DFT results

With MGGAC, we obtain for a neutral As vacancy (site 3 of 3) in GaAl4P2As3 (space group R3m) (70-atom cell) (remark: doubtful: the moment doesn't fit the electron count, so bands are partly filled on this k-mesh) a total magnetic moment per cell of 0.660 μ_B and a maximum spin magnetic moment on a single atom of 0.062 μ_B. Calculations on a S_F center in rhombohedral HgGeF₆ (space group R3̄) (substitution level 1/24) with DFT (PBEsol) yield a total magnetic moment per cell of 1 μ_B and a maximum spin magnetic moment on a single atom of 0.631 μ_B. Calculations on a neutral Hg vacancy in HgB4O7 (space group Pmn21) (48-atom cell) with PBEsol+D3 yield a total magnetic moment per cell of 2 μ_B and a maximum spin magnetic moment on a single atom of 0.355 μ_B. Calculations on a Pb_Ga center (site 4 of 4) in hexagonal Ga₄SeS₃ (space group P6̄m2) (substitution level 1/24) with rMS-RPBEl (remark: doubtful) yield a total magnetic moment per cell of 0.249 μ_B and a maximum spin magnetic moment on a single atom of 0.037 μ_B. Calculations on a Mo_V (q = 0) center (next to 6 S) in trigonal V₂Mo₂S₇Se (space group P3m1) (36-atom supercell) with HISS yield a total magnetic moment per cell of 5.012 μ_B and a maximum spin magnetic moment on a single atom of 1.279 μ_B. With LDA+U, we obtain for a Liᵢ (q = 0) center in cubic TiSiO₄ (titanium orthosilicate) (space group F4̄3m) (24-atom supercell) a total magnetic moment per cell of 1 μ_B and a maximum spin magnetic moment on a single atom of 0.244 μ_B. With r²SCAN+D3(BJ), we obtain for a Br_S center (site 4 of 4) in trigonal Sn₃ZrS₈ (space group P3̄m1) (substitution level 1/24) (remark: doubtful: the moment doesn't fit the electron count, so bands are partly filled on this k-mesh) a total magnetic moment per cell of 0.517 μ_B and a maximum spin magnetic moment on a single atom of 0.045 μ_B. Calculations on an Al_Zn center in monoclinic Zn₂SiO₅ (space group Cm) (substitution level 1/8) with DFT (PBEsol) yield a total magnetic moment per cell of 1 μ_B and a maximum spin magnetic moment on a single atom of 0.457 μ_B. Calculations on Mo substituting for Sn in chalcopyrite ZnSnAs2 (space group I-42d) (1 in 8) with DFT (r2SCAN) yield a total magnetic moment per cell of 2 μ_B and a maximum spin magnetic moment on a single atom of 1.448 μ_B. Calculations on a V_N (q = 0) center (next to 2 Li, 2 Nb and 2 Sc) in orthorhombic NbSc₂LiN₄ (space group Fmm2) (32-atom supercell) with DFT (PBEsol) yield a total magnetic moment per cell of 0.954 μ_B and a maximum spin magnetic moment on a single atom of 0.036 μ_B. Calculations on a V_In (q = 0) center (site 5 of 6) in trigonal In₆PAs₄Sb (space group P3m1) (36-atom supercell) with GAM (remark: doubtful: the moment doesn't fit the electron count, so bands are partly filled on this k-mesh) yield a total magnetic moment per cell of 0.680 μ_B and a maximum spin magnetic moment on a single atom of 0.108 μ_B. With mTASK, we obtain for a V_Sn (q = 0) center in tetragonal SnSi₉ (space group I4̄) (40-atom supercell) a total magnetic moment per cell of 2 μ_B and a maximum spin magnetic moment on a single atom of 0.189 μ_B. Calculations on an As_S center (5-fold site) in orthorhombic Y₂S₃ (yttrium sesquisulfide) (space group Pnma) (8.33% As-doped) with DFT (PBEsol) (remark: doubtful) yield a total magnetic moment per cell of 0.334 μ_B and a maximum spin magnetic moment on a single atom of 0.129 μ_B. With AK13, we obtain for a Mo_Ga center in tetragonal Ga₂S₂Te (space group I4₁md) (substitution level 1/16) (remark: doubtful: the run may have ended in a false, metastable or unconverged electronic or spin state) a total magnetic moment per cell of 1 μ_B and a maximum spin magnetic moment on a single atom of 0.906 μ_B. With N12, we obtain for a Se_Sb (q = 0) center (site 2 of 4) in triclinic Bi₂Sb₄Se₄Te₅ (space group P1) (30-atom supercell) (remark: doubtful) a total magnetic moment per cell of 0.001 μ_B and a maximum spin magnetic moment on a single atom of 0.000 μ_B. With PBEsol+U, we obtain for Co substituting for Sn in rutile SnO2 (space group P42/mnm) (1 in 8) a total magnetic moment per cell of 3 μ_B and a maximum spin magnetic moment on a single atom of 2.412 μ_B. Calculations on a Ge_As center in rhombohedral Ta₂BaAs₂O₁₁ (space group R3̄m) (12.5% Ge-doped) with sX-LDA yield a total magnetic moment per cell of 1 μ_B. Calculations on S substituting for Se in Ba2Ag2NiO2Se2 (space group I4/mmm) (1 in 8) with DFT (r2SCAN) (remark: doubtful: the cells may be in different spin or electronic states, so their differences needn't come from the stated change) yield a total magnetic moment per cell of 6 μ_B. Calculations on a neutral N interstitial in KH2N (space group P21212) (32-atom cell) with DFT (PBEsol) yield a total magnetic moment per cell of 1 μ_B. Calculations on a Fe_Cu center in stannite SnCdCu₂Te₄ (25% Fe-doped) with r²SCAN+rVV10 (remark: doubtful: the moment doesn't fit the electron count, so bands are partly filled on this k-mesh) yield a total magnetic moment per cell of 3.125 μ_B and a maximum spin magnetic moment on a single atom of 3.074 μ_B. With DFT (r2SCAN), we obtain for a Zr_Bi center in tetragonal zircon bismuth orthovanadate (substitution level 1/6) (remark: doubtful: the cell isn't fully relaxed) a total magnetic moment per cell of 1 μ_B and a maximum spin magnetic moment on a single atom of 0.273 μ_B. With DFT (PBEsol), we obtain for triclinic In₄Sr₂O₇N (space group P1) (two solute atoms near each other) a total magnetic moment per cell of 2 μ_B, a maximum spin magnetic moment on a single atom of 0.733 μ_B and a pair binding energy (negative = bound) of -0.198 eV. Calculations on a neutral Sn vacancy in SnSi5C6 (space group Pmm2) (48-atom cell) with DFT (r2SCAN) yield a total magnetic moment per cell of 2 μ_B and a maximum spin magnetic moment on a single atom of 0.495 μ_B. With mTASK, we obtain for a V_Ga (q = 0) center in trigonal Al₃GaP₃Sb (space group P3m1) (32-atom supercell) (remark: doubtful: the moment doesn't fit the electron count, so bands are partly filled on this k-mesh) a total magnetic moment per cell of 1.222 μ_B and a maximum spin magnetic moment on a single atom of 0.352 μ_B. Calculations on vanadium replacing Al in AlSb (aluminium antimonide) (substitution level 1/16) with DFT (PBEsol) yield a total magnetic moment per cell of 2.001 μ_B and a maximum spin magnetic moment on a single atom of 1.966 μ_B. With r²SCAN+rVV10, we obtain for a Se_Cu (q = 0) center (site 2 of 3) in tetragonal WMnCu₆Se₈ (space group P4̄m2) (32-atom supercell) a total magnetic moment per cell of 7 μ_B and a maximum spin magnetic moment on a single atom of 3.852 μ_B. Calculations on a Mn_Cr center in A-site-ordered perovskite Cu₃Cr₄YO₁₂ (substitution level 1/8) with hybrid DFT (HSE06) (remark: doubtful) yield a total magnetic moment per cell of 13 μ_B and a maximum spin magnetic moment on a single atom of 2.937 μ_B. With DFT (r2SCAN), we obtain for a Fe_Nb (q = 0) center in cubic NbFeF₆ (space group Fm3̄m) (32-atom supercell) a total magnetic moment per cell of 19 μ_B and a maximum spin magnetic moment on a single atom of 4.045 μ_B. With DFT (PBEsol), we obtain for a Bi_Li center in rhombohedral FeLa₂LiO₆ (space group R3̄) (substitution level 1/4) (remark: not the ground state) a total magnetic moment per cell of 14 μ_B and a maximum spin magnetic moment on a single atom of 2.942 μ_B. Calculations on a Clᵢ (q = 0) center in tetragonal TaFr₂SCl₅ (space group I4mm) (36-atom supercell) with DFT (PBEsol) yield a total magnetic moment per cell of 1 μ_B and a maximum spin magnetic moment on a single atom of 0.471 μ_B. With r²SCAN+rVV10, we obtain for a V_Na (q = 0) center in trigonal MnNaCs₂H₆ (space group P3̄m1) (60-atom supercell) a total magnetic moment per cell of 13 μ_B and a maximum spin magnetic moment on a single atom of 2.177 μ_B. Calculations on a Hg_Ga center (3-fold site) in tetragonal FeGa₃ (iron trigallide) (space group P4₂/mnm) (substitution level 1/24) with DFT (PBEsol) yield a total magnetic moment per cell of 0.926 μ_B and a maximum spin magnetic moment on a single atom of 0.406 μ_B.